DFT results

elementary step COOH* + * → CO₂* + H* on Mo(321) by optB88-vdW//rev-vdW-DF2 (remark: not checked against measurements) → ΔE of reaction with adsorbates at infinite separation -1.24 eV
SiCl₂(OH)₂ → SiCl(OH)₂ + Cl (gas phase) by CCSD(T)//ωB97X-D3(BJ) (remark: not checked against measurements) → dissociation energy at 0 K 4.94 eV
InGaZnO4 [P2/m], Al on Ga's site next to a vacancy of In, Ga and Zn ordered in rows, charge -3, on the In site with 6 O at 2.15 to 2.21 Å, atom: O with 1 Al at 1.78 Å and 2 In at 2.12 Å, 1.8 Å from the defect by HSE06 ΔSCF on r²SCAN geometries (remark: such values missed their lab check) → O 1s BE shift referenced to the same crystallographic site in the pristine host -1.71 eV, O 1s core-level shift with respect to the site-averaged pristine bulk value -1.81 eV
fluorinated α-Al2O3(0001), with 15.3 F per nm², reaction Al* + F* + Hhfac(g) → Al(hfac)* + HF(g) at a top Al atom (originally bonded to 3 O and 3 F), 1.37 nm² cell by HSE06-D3(BJ)//r²SCAN+rVV10 (remark: not checked against measurements; a state may be metastable) → ligand uptake energy (negative = exothermic) 1.60 eV
single K atom on a freestanding 1L graphene sheet with no defects, relaxed adsorption geometry by r²SCAN+rVV10 → Bader charge on the K atom 0.91 e, shortest K-C distance 2.95 Å
(101)-oriented α-cristobalite SiO₂ with a single-silanol surface concentration of 4.9 × 10¹⁴ cm⁻², C atom (bonded to 3 H and O; one of 4 alike) of intact adsorbed Sn(OMe)4, θ = 0.61 nm⁻² by r²SCAN ΔSCF on r²SCAN+rVV10 geometries (remark: not checked against measurements) → core-level C 1s binding-energy shift (relative to C bonded to 3 H and O in gaseous Sn(OMe)4) -0.53 eV, initial-state part of the C 1s shift (relative to C bonded to 3 H and O in gaseous Sn(OMe)4) 0.21 eV, final-state (screening) part of the C 1s shift (relative to C bonded to 3 H and O in gaseous Sn(OMe)4) -0.74 eV
bixbyite indium oxide [Ia3̄], Mg substitutional on In, charge +1, spin 1, on the In site with 6 O at a mean 2.19 Å, about C1 symmetry, nucleus: In with 6 O at 2.12 to 2.32 Å, 4.28 Å from the atom with the most spin by r²SCAN on HSE06 geometries (remark: a lower, rearranged state exists; the isotropic part lacks core polarization) → isotropic hyperfine coupling constant a_iso for ¹¹⁵In -73.8 MHz, anisotropic ¹¹⁵In hyperfine interaction constant b (A∥ = a + 2b) 1.96 MHz
baddeleyite-type hafnium oxide, F-H pair (F_O–Hᵢ), charge -1, spin 1/2, on the O site with 3 Hf at a mean 2.08 Å, about C1 symmetry, nucleus: Hf with 7 O at 2.05 to 2.26 Å, 3.41 Å from the atom with the most spin by r²SCAN on HSE06 geometries (remark: this charge is never the stable one) → spin-up minus spin-down electron count in the atom's Voronoi cell 0.018 electrons
amorphous Ta2O5 with 4.7 OH per nm², reaction O-H* + Hf(MeCp)2Me(OMe) → O-Hf(MeCp)2Me* + MeOH (Hf(MeCp)2Me(OMe) = methoxo(methyl)bis(methylcyclopentadienyl)hafnium), 1.27 nm² cell by optB88-vdW//r²SCAN+rVV10 (remark: r2SCAN+rVV10 missed its lab check on barriers; one patch of a glass that a learned potential made; the adsorbed molecule has a nearly broken bond; the slab has a lower form) → activation energy from the adsorbed state 0.79 eV
reaction Ni(CO)₄* + O* → Ni(CO)₃* + CO₂* on the Ni(111) surface by harmonic transition-state theory on rev-vdW-DF2 (remark: this method missed its lab check on barriers; the barrier may be far too high, as the path may not begin at the reactant's lowest pose; only an estimate, as no saddle converged; a reactant or product has no intact minimum) → 200 °C forward rate constant per site at unit coverages, log10(k/s⁻¹) 2.7, 300 °C forward rate constant per site at unit coverages, log10(k/s⁻¹) 4.4, 400 °C forward rate constant per site at unit coverages, log10(k/s⁻¹) 5.7
elementary step CCN* + * → C2* + N* on Ru(101̄5) by RPBE//rev-vdW-DF2 (remark: not checked against measurements) → ΔE of reaction with adsorbates at infinite separation -0.86 eV
4H-silicon carbide [P6₃mc], Ir substitutional on C, 4H phase, carbon k position, q = +1, 1×10²⁶ defects/m³, no scattering by free electrons or holes by HSE06 (partly with r²SCAN force constants) + T-matrix and Boltzmann transport (remark: the same calculation in r2SCAN missed its lab check on dopants that give free carriers; from a small supercell, whose images affect the defect strongly) → mode-averaged phonon scattering rate at 2 THz due solely to defect-induced mass disorder 4.9 ns⁻¹, mode-averaged phonon scattering rate at 3 THz due solely to defect-induced mass disorder 64 ns⁻¹, mode-averaged phonon scattering rate at 4 THz due solely to defect-induced mass disorder 800 ns⁻¹, mode-averaged phonon scattering rate at 6 THz due solely to defect-induced mass disorder 140 ns⁻¹, mode-averaged phonon scattering rate at 8 THz due solely to defect-induced mass disorder 63 ns⁻¹, mode-averaged phonon scattering rate at 12 THz due solely to defect-induced mass disorder 80 ns⁻¹